First-principles data

* a-SiO2 with an OH site density of 4.1 sites/nm², reaction O-H* + Hf(MeCp)2Me2 → O-Hf(MeCp)2Me* + CH4 (Hf(MeCp)2Me2 = dimethylbis(methylcyclopentadienyl)hafnium) at a full inhibitor layer of acetic acid (bound by AcOH + OH* → C2H3O2* + H2O; 3.4 per nm²), less one molecule per cell,, at a gas pressure of 10 Pa, in a 1.45 nm² simulation cell: transition-state theory on rev-vdW-DF2//r²SCAN+rVV10 (remark: not checked against measurements; an unconfirmed saddle; one patch of a glass that a learned potential made; the separated products may be too high; the slab has a lower form; with estimated vibrations) log10(r_net / s⁻¹) per site at 150 °C, competing reactions neglected -3.9, log10(r_net / s⁻¹) per site at 250 °C, competing reactions neglected -3.8, log10(r_net / s⁻¹) per site at 350 °C, competing reactions neglected -3.7
* ZnO (space group P63mc) doped with 1.2×10²¹ cm⁻³ Ti (2.78% of the Zn sublattice), neutral dopants in a periodic supercell, undoped r2SCAN lattice parameters, without SOC: TASK on r²SCAN geometries (remark: not checked against measurements; one dopant per cell can't show mixed charge states; dopant states pin the Fermi level, so the carrier count is an estimate) free-electron-to-donor ratio n/ND 1.68
* OH-covered monoclinic HfO2(-111) (2.3 terminal OH nm⁻², 2.3 bridging OH nm⁻²), band of the O-H stretch of OH bonded to Hf (2 modes per cell) at the reacting site before the step Mo(CO)6 → Mo(CO)5* + CO, 1.3 nm² surface cell: rev-vdW-DF2 (remark: such values missed their lab check in r2SCAN+rVV10) intensity-weighted harmonic frequency ΣI_iω_i/ΣI_i 3684 cm⁻¹
* the gas-phase dissociative ionization e⁻ + InMe(O2CH) → In(O2CH) + CH3⁺ + 2 e⁻: r²SCAN-D4//ωB97X-D3(BJ) (remark: not checked against measurements) thermodynamic threshold energy at 0 K 10.87 eV
* substrate-free ZrO2 film 5 cation layers thick, cut parallel to the (111) plane of the non-polar Pbcn crystal, reference cell for hkl: 5.0 × 5.6 × 5.2 Å, adsorbate loading per face: 4 H2O per 48 Å²: one-shot HSE06 on r²SCAN+rVV10 orbitals and geometries (remark: the same calculation in r2SCAN+rVV10 missed its lab check; the Pbcn crystal isn't quite a minimum) surface formation energy (mean of both faces, relative to the crystal and free H2O at 0 K) -0.2 J/m², E_ads per H2O on the clean slab (negative if exothermic) -1.098 eV
* second transition state in the aqueous cleavage of the Si-Cl bond of Si(OSiH3)2(OH)-Cl (a cluster model of SiO2 with leftover Cl) by acid hydrolysis with H3O⁺, 3 further explicit waters, etchant at 1 mol/L, associative path; at this point: Si-Cl breaks and H transfer: B3LYP-D4/C-PCM Si–Cl_LG distance (LG: leaving group) 2.609 Å, imaginary frequency magnitude 124 cm⁻¹
* W(110) (clean surface), C atom (bonded to 2 H, C and Ru, and to 2 W of the surface) of intact adsorbed (2,4-dimethylpentadienyl)(ethylcyclopentadienyl)ruthenium, adsorbed at an areal density of 0.88/nm²: r²SCAN on r²SCAN+rVV10 geometries (remark: partly dissociated, with a bond stretched by over 18%) Bader charge on C in the ground state -0.45 e, net Bader charge of the core-ionized carbon atom, core-hole charge included -1.23 e, ΔN_Bader of the adsorbate (core-hole state minus ground state, overestimates charge transfer) 0.77
* monoclinic Ga2O3, hydrogen-lithium pair (H_{i}–Li_{Ga}), most stable geometry for each charge state: DFT-HSE06 (remark: the supercell may bias an open shell's anisotropy; not checked against measurements) ΔEf (q = +1, EF = E_VBM) at a hydrostatic volume change ΔV/V0 = -1.5% 69 meV, ΔEf (q = +1, EF = E_VBM) at a hydrostatic volume change ΔV/V0 = +1.5% -75 meV, change in defect formation energy at -2% biaxial strain in the (001) plane for charge state +1, with the Fermi level at the VBM 272 meV, change in defect formation energy at +2% biaxial strain in the (001) plane for charge state +1, with the Fermi level at the VBM -246 meV, formation energy relative to the unstrained crystal at -1% strain under [100] uniaxial stress, charge +1, Fermi energy at the valence band edge 101 meV, formation energy relative to the unstrained crystal at +1% strain under [100] uniaxial stress, charge +1, Fermi energy at the valence band edge -102 meV
* F-atom loss on electron ionization of gaseous ReF3 (products: ReF2⁺ + F + 2 e⁻): r²SCAN-D4//ωB97X-D3(BJ) (remark: not checked against measurements) thermodynamic threshold energy at 0 K 13.86 eV
* HgMg3 [R32], structure optimized with r2SCAN: r²SCAN+SOC average Fermi velocity 6.85 ×10⁵ m/s
* the gas-phase dissociative ionization e⁻ + RhCp(NMe3) → Rh(NMe3)⁺ + Cp + 2 e⁻: r²SCAN-D4//ωB97X-D3(BJ) (remark: not checked against measurements; a ground state's spin is unsure) thermodynamic threshold energy at 0 K 9.21 eV
* ZrO2 (polar orthorhombic, Pca2_1) co-doped with Gd on 12.5% and Si on 6.25% of cation sites, with charge-compensating vacancies on 3.12% of the O sublattice, zero stress, one Zr26Gd4Si2O62 special quasirandom structure (SQS): DFT-r2SCAN (remark: not checked against measurements; the polar phase is strongly distorted) unit-cell dimension a 5.279 Å, b lattice parameter 5.117 Å, c-axis lattice constant 5.142 Å
* decomposition of adsorbed CCHCCHCHCC to adsorbed CHCCHCHCC and adsorbed atomic carbon on the Ru(10-11) surface: rev-vdW-DF2 (remark: this method missed its lab check) intrinsic activation energy of the surface step, from the adsorbed reactant 0.95 eV
* the gas-phase dissociative ionization e⁻ + CoH(CO)3 → CoH(CO)2⁺ + CO + 2 e⁻: r²SCAN-D4//ωB97X-D3(BJ) (remark: not checked against measurements) thermodynamic threshold energy at 0 K 9.70 eV
* two-atom system of uncharged Hf and W in free space, lowest state found, referenced to the free atoms: scalar-relativistic LDA (remark: not checked against measurements; lacks spin-orbit coupling, which matters here) interaction potential at an internuclear distance of 1.1 Å 148.4 eV, interaction potential at an internuclear distance of 1.2 Å 87.69 eV, interaction potential at an internuclear distance of 1.3 Å 50.86 eV, interaction potential at an internuclear distance of 1.4 Å 28.31 eV, interaction potential at an internuclear distance of 1.5 Å 14.59 eV, interaction potential at an internuclear distance of 1.6 Å 6.489 eV
* one W atom on unsupported monolayer h-BN with a four-atom pore (one B and its three neighbours missing), at the relaxed adatom position: r²SCAN+rVV10 atoms-in-molecules (AIM) charge on W 0.61 e, Hirshfeld spin population of W, N↑ − N↓ 2.90 μB, net magnetic moment (spin) 4 μB, shortest tungsten–boron distance 2.39 Å
* amorphous mixed oxide of indium, gallium and zinc in the atomic proportions 5:1:6, O atom (bonded to 2 In and 2 Zn; 3.29 Å from the defect) at interstitial H (charge -1; as a hydroxyl; nearest metals Zn at 2.4 Å, Zn at 2.5 Å, In at 2.7 Å, Zn at 2.9 Å and Zn at 3.3 Å): DFT-r2SCAN (remark: not checked against measurements; a learned potential made the glass; it may ionize in a larger cell; metals trap two of the electrons, and in HSE06 such forms are almost never as stable as charge +1; without the cell's charged background, about 0.2 eV higher per unit of positive charge; with the core hole its sign may differ) initial-state O 1s core-level shift (CLS) from the mean O binding energy in the defect-free film 0.61 eV, initial-state oxygen 1s core-electron binding energy minus that of the same atom without the defect 0.07 eV
* amorphous In-Ga oxide (In:Ga = 1:1), Ga atom (bonded to 4 O; 3.56 Å from the defect) at an O vacancy holding one H (charge -1; as H on metal; the missing O was bonded to 3 In and 1 Ga; nearest metals Ga at 1.7 Å, In at 1.8 Å, In at 2.5 Å, Ga at 3.6 Å and Ga at 3.7 Å): LAK on r²SCAN geometries (remark: such values missed their lab check; a learned potential made the glass; metals trap two of the electrons, and in HSE06 such forms are almost never as stable as charge +1) NQCC C_Q for Ga-71 10.5 MHz
* amorphous Al2O3 with 7.2 OH per nm², reaction PH3 → PH2* + H*, 1.11 nm² cell, gas at 10 Pa: transition-state theory on HSE06-D3(BJ)//r²SCAN+rVV10 (remark: r2SCAN+rVV10 missed its lab check on sticking probabilities; includes a surface proton's move; one patch of a glass that a learned potential made; the product can fall back, so it assumes a further step that takes 1 s; the slab has a lower form; with estimated vibrations) log10(r_net / s⁻¹) per site at 150 °C, competing reactions neglected -27.8, log10(r_net / s⁻¹) per site at 250 °C, competing reactions neglected -24.6, log10(r_net / s⁻¹) per site at 350 °C, competing reactions neglected -22.3, log10(r_net / s⁻¹) per site at 450 °C, competing reactions neglected -20.7
* Ruddlesden–Popper (RP) compound Sr3Zr2O7, (001) film at +2% biaxial strain, space group Cmc21, the ideal Ruddlesden-Popper cell's axes a ≤ b, single domain at 0 K and fixed strain: DFT (LDA) (remark: not checked against measurements) minimum eigenvalue of the total (electronic + ionic) dielectric tensor 16.9, intermediate principal static relative permittivity 30.3, maximum principal static relative permittivity 42.5
* wurtzite GaN [P63mc], Y on Ga's site, neutral: DFT-PBEsol (remark: from a small supercell, whose images affect the defect strongly) smallest eigenvalue of the on-site force-constant matrix of Y 17.7 eV/Å², on-site force constant of Y along the intermediate principal axis 21.0 eV/Å², on-site force constant of Y along the stiffest direction 21.0 eV/Å²
* reaction Rh(acac)3* + O* → Rh(CH3C(O)CHC(CH2)O)(acac)2* + OH* on Rh(111) precovered with 5.1 O per nm², 1.57 nm² cell, acac: acetylacetonate: RPBE//rev-vdW-DF2 (remark: the clean surface's cell may differ in width) change in transition-state energy from the clean surface, with both energies relative to the gas 2.08 eV
* 4-layer stack of BN in Ab Ba Ac Ca stacking, atomic planes listed from the bottom, A/B/C for anions and a/b/c for cations: DFT (LDA) (remark: not checked against measurements) lattice constant (fixed at the monolayer value) 2.489 Å, electrostatic potential offset between vacuum plateaus (top minus bottom) 149.9 mV, out-of-plane 2D polarisation (positive upwards) 1.327 pC/m
* the second intermediate in the aqueous cleavage of the Si-N bond of Si(NHSiH3)2(OH)-NHSiH3 (a cluster model of silicon nitride) by H2SO4, 3 further explicit waters, etchant at 1 mol/L, its parts already together, associative path; at this point: adduct: B3LYP-D4/C-PCM Si–N_LG distance (LG: leaving group) 2.024 Å
* β-Si3N4 [P6_3/m], scandium-for-silicon substitution, q = -1, defect density 1×10²⁰ cm⁻³, without phonon-carrier scattering, orientational average: HSE06 (partly with r²SCAN force constants) + T-matrix and Boltzmann transport (remark: the same calculation in r2SCAN missed its lab check on dopants that give free carriers; the defect's scattering is probably a little low; this method makes the pure crystal's conductivity far too high) defect-induced thermal resistivity at 300 K 7.4 m K/kW
* the gas-phase reaction SeHF → Se + HF: ωB97M(2)//PBE0-D3(BJ) (remark: not checked against measurements) 298 K reaction enthalpy 75.2 kJ mol⁻¹
* gas-phase ion-pair formation e⁻ + AlMe2(OPh) → AlMe2⁺ + OPh⁻ + e⁻: r²SCAN-D4//ωB97X-D3(BJ) (remark: not checked against measurements) thermodynamic threshold energy at 0 K 8.23 eV
* Mo(110) (clean surface), surface Mo atom (bonded to 10 Mo, and to 2 Si of the adsorbate; 0.2 Å above the adsorbate-free surface's top heavy atom) beside the adsorbed product of the step Si2H6 → SiH3* + SiH3*, adsorbed at an areal density of 0.89/nm²: r²SCAN+rVV10 (remark: the product may have lower forms) minimum Mo–Mo bond length 2.74 Å, longest Mo–Mo bond length 3.20 Å, length of the Mo-Si bond to the adsorbed species 2.51 Å
* the reaction Mo(NH2)Cl5* → Mo(HCl)(NH)Cl4* on Mo/N-terminated β-Mo2N(001): r²SCAN+rVV10//rev-vdW-DF2 (remark: the same calculation in rev-vdW-DF2 missed its lab check; may include the slab's own magnetism; only an estimate, as no saddle converged; further bonds break past the saddle) intrinsic activation energy of the surface step, from the adsorbed reactant 1.55 eV
* antipolar HfO2 (orthorhombic, Pbca, No. 61) with cation-site occupancies of 6.25% Al and 3.12% Ti and a compensating O-site vacancy fraction of 1.56%, zero stress, one Hf29Al2TiO63 special quasirandom structure (SQS): r²SCAN+rVV10 (remark: not checked against measurements) total energy relative to the ferroelectric orthorhombic phase (Pca21) -9.5 meV per formula unit
* 1,3-dimethylimidazol-2-ylidene adsorbed on Co(0001), with a full layer of H in fcc hollows, molecular adsorption, coverage 1.19 nm⁻²: rev-vdW-DF2 (remark: not checked against measurements; at best metastable, as a reacted form is lower in r2SCAN+rVV10; a bond of the surface opens) energy of adsorption, negative when adsorption is favorable -0.81 eV
* Cu [Fm-3m], substitutional Al-Al pair on Cu sites, supercell of 108 sites, pair distance 2.70 Å, ideal sites 2.53 Å apart, 4 shared host neighbours: DFT-r2SCAN (remark: this method missed its lab check on indium's pairs in Cu and Ag) E_bind (> 0 attractive, < 0 repulsive) -0.176 eV